Calculations on HfBe2 (space group P6/mmm) (no spin) with r2SCAN yield a ΔEf of -0.2 eV per atom.
With r²SCAN+D4, we obtain for C₂N₄S₂ (space group No. 12) a net magnetization of 0.0 μB/atom.